{"formula": "Al₂GaScN₄", "sg": "Pmm2", "xc": "r²SCAN", "remark": "without LO-TO splitting", "highest zone-center phonon frequency [cm⁻¹]": 718}
{"formula": "Mo₃Nb₂", "sg": "R-3m", "xc": "r²SCAN", "remark": "without LO-TO splitting", "highest zone-center phonon frequency [cm⁻¹]": 245}
{"formula": "Cs2Mn4Se3S", "sg": "Amm2", "xc": "SevenNet-l3i5 (machine-learned potential)", "remark": "not the ground state; doubtful: it relaxed to a cell whose proportions differ from the given one's by over 8%; without LO-TO splitting", "highest zone-center phonon frequency [cm⁻¹]": 239}
{"formula": "Cd₃MgS₄", "sg": "I-42m", "xc": "r²SCAN", "remark": "without LO-TO splitting", "highest zone-center phonon frequency [cm⁻¹]": 340}
{"formula": "Sr₂CN₂F₂", "sg": "P-3m1", "case": "-1% uniaxial deformation along [1-100]", "xc": "GGA-PBEsol", "remark": "without LO-TO splitting", "highest zone-center phonon frequency [cm⁻¹]": 2102}
{"formula": "Ir₃CaB", "sg": "Pm-3m", "xc": "HSE", "remark": "without LO-TO splitting", "highest zone-center phonon frequency [cm⁻¹]": 597}
{"formula": "HfSe₂", "sg": "R-3m", "xc": "r2SCAN+D3(BJ)", "remark": "without LO-TO splitting", "highest zone-center phonon frequency [cm⁻¹]": 221}
{"formula": "Cd₂AgCuBa₂S₅", "sg": "Cm", "case": "under biaxial strain of +2.25% in the (001) plane", "xc": "MACE-MPA-0+D3(BJ) (machine-learned potential)", "remark": "without LO-TO splitting", "highest zone-center phonon frequency [cm⁻¹]": 286}
{"formula": "Ti₂Hf₂CN₃", "sg": "Pmmm", "xc": "r²SCAN", "remark": "without LO-TO splitting", "highest zone-center phonon frequency [cm⁻¹]": 700}
{"formula": "Mg3N2", "sg": "P63/mmc", "xc": "HSE12", "remark": "without LO-TO splitting", "highest zone-center phonon frequency [cm⁻¹]": 706}
{"formula": "ZnAg₂Sr", "sg": "R3m", "xc": "MACE-MPA-0 (machine-learned potential)", "remark": "without LO-TO splitting", "highest zone-center phonon frequency [cm⁻¹]": 145}
{"formula": "TiAs2S6", "sg": "R3", "case": "-0.75% biaxial strain in the (0001) plane", "xc": "HSE06+D3", "remark": "without LO-TO splitting", "highest zone-center phonon frequency [cm⁻¹]": 432}